zinc blende GaAs, Pt_Ga, charge +1, spin 1, about Cs symmetry, nucleus: As with 4 Ga at 2.45 to 2.46 Å, 6.18 Å from the atom with the most spin | hybrid DFT (HSE06) (remark: the ground state is unsure; sensitive to the k-mesh) | ⁷⁵As NQCC 16.2 MHz | ηQ 0.07 | ∫(ρ↑ − ρ↓) dV over the atom's Voronoi cell 0.024 electrons | integrated s spin density inside the atomic PAW sphere 0.002 electrons | p-orbital spin population in the atom's PAW sphere 0.012 electrons